* GaAlO3 (space group R32), Mg on Al's site: r²SCAN with HSE06 band edges number of singly occupied orbitals in the +1 charge state 0.00, number of singly occupied orbitals in the 0 charge state 1, number of singly occupied orbitals in the -1 charge state 0.00
* β-Sb2O3, Mg atom occupying a Sb lattice site: r²SCAN with HSE06 band edges (remark: further charges may be stable) (-/0) defect level above the top of the valence band 0.39 eV, (-/0) defect level below the bottom of the conduction band 2.81 eV
* Ca3N2 (space group R-3c, #167), Na atom occupying a Ca lattice site: HSE06 (-/0) defect level above the top of the valence band 0.46 eV, (-/0) defect level below the bottom of the conduction band 1.25 eV
* Ag3RbS2 (space group C2/m, #12), N atom occupying a S lattice site, on the 4i (0.48, 0, 0.77) site: r²SCAN with HSE06 band edges emission linewidth at room temperature for hole capture by the -1 charge state 0.39 eV
* CsSbClF3 (100) (space group I-42m, #121), a half layer of F termination above a half layer of F and Sb2Cl, from the bulk band edges: r²SCAN conduction band minimum below the vacuum level 2.2 eV
* thortveitite-type Mg2P2O7 (010), Mg termination above 2 O, from the bulk band edges: HSE06 ionization potential (IP) 7.7 eV
* zinc-blende CdS (space group F-43m), Cd vacancy: r²SCAN with HSE06 band edges (remark: further charges may be stable) ZPL position for electron capture by a center of charge -1 0.94 eV, lattice reorganization energy λ (e⁻ capture, initial q = -1) 0.54 eV, mean phonon energy of the q → q − 1 electron-capture transition with q = -1 18 meV, lower-bound estimate of the Huang–Rhys parameter S for electron trapping in charge state -1 30.4, classical barrier for nonradiative electron capture in the -1 charge state 0.08 eV, Eem (radiative e⁻ capture, initial charge -1) 0.40 eV
* IrBiBa2O6 (111) (space group P-1, #2), a half layer of Bi termination above Ba, from the bulk band edges: HSE06 conduction band minimum below the vacuum level 2.5 eV
* NiHfSi (space group Pnma, #62), neutral vacancy on the Ni sublattice, Ni-rich limit: r²SCAN ΔEf 2.4 eV
* Cu3POSe3 (space group Cm), interstitial H, in the growth that favours it most: r²SCAN with HSE06 band edges E_form (EF at midgap) 1.56 eV
* Pt2LaB (11-21) (space group P6_222, #180), B termination above Pt: r²SCAN work function 3.5 eV
* beta-Si3N4 (space group P6_3/m, #176), complex formed by a Hf atom occupying a Si lattice site and a Mg atom occupying a Si lattice site: HSE06 (remark: some electrons of Hf_Si(-2) may be the host's own) E_bind (Fermi energy at the conduction band edge, energy cost of separating the pair) -1.71 eV
* BaMoO6Se (11-1) (space group P2_1/c, #14), O termination above BaOSe and O: r²SCAN calculated Eg,surf 3.42 eV
* GaAgSiSe4 (space group I-4, #82), vacancy on the Se sublattice: r²SCAN+rVV10 with HSE06 band edges zero-phonon line for hole capture in charge state -1 1.49 eV, relaxation energy for hole capture in charge state -1 0.25 eV, mean energy of the phonons coupled to hole capture by a centre of charge -1 25 meV, lower limit on the Huang–Rhys factor for hole capture by a center of charge -1 10.0, crossing-point barrier for nonradiative multiphonon hole capture by the center in charge state -1 1.54 eV, luminescence band maximum for radiative capture of a hole by the defect with charge -1 1.24 eV
* TiMn2S6 (space group C2/m, #12): r²SCAN+rVV10 energy of exfoliation 18.9 meV Å⁻², exfoliation energy 61 meV per atom, interlayer binding energy for an energetically more favourable stacking 20.3 meV Å⁻², monolayer ionization potential 5.96 eV
* diamond cubic Si (space group Fd-3m), B on Si's site next to interstitial Na: r²SCAN E_bind (B(Si) (q = -1) + Na(i) (q = +1) ⇌ (B(Si)-Na(i)) (q = 0), energy cost of separating the pair) 0.27 eV
* Ir5CrMg2B2 (100) (space group P4/mbm, #127), B termination above Ir and, on the other side, Mg termination above Ir: r²SCAN mean specific surface energy 2.36 J/m², average tensile surface stress (τ11 + τ22)/2 0.8 N/m
* Pb2BO3Br (space group P321, #150), O on the Br site, defect formation energy minimized over growth conditions: r²SCAN with HSE06 band edges E_form (EF at midgap) 1.37 eV
* Cu6TaNbSe8 (space group F-43m), Cu on Ta's site: r²SCAN with HSE06 band edges number of singly occupied orbitals in the +1 charge state 1, number of singly occupied orbitals in the -1 charge state 3, number of singly occupied orbitals in the -2 charge state 2
* barite-type SrSO4, C atom occupying an O lattice site, on the 4c site with fractional coordinates (0.41, 0.25, 0.91): r²SCAN with HSE06 band edges (+/2+) defect level above the top of the valence band 2.64 eV, (+/2+) defect level below the bottom of the conduction band 5.45 eV, (0/+) defect level above the top of the valence band 2.82 eV, (0/+) defect level below the bottom of the conduction band 5.27 eV, (2-/-) defect level above the top of the valence band 5.03 eV, (2-/-) defect level below the bottom of the conduction band 3.06 eV
* Nb6LuCl18 (01-12) (space group R-3, #148), 2 Cl termination above Cl, from the bulk band edges: r²SCAN+rVV10 ionization potential (IP) 5.3 eV
* In7Se10 (11-20) (space group R32, #155), Se termination above 2 Se, from the bulk band edges: r²SCAN+rVV10 conduction band minimum below the vacuum level 4.5 eV
* Ge2TeSe (space group Pm): r²SCAN+rVV10 E_form -0.1 eV per atom
* rhombohedral AlLaO3 (space group R-3c, #167), lanthanum–oxygen divacancy: HSE06 E_bind (neutral defects, energy cost of separating the pair) 7.25 eV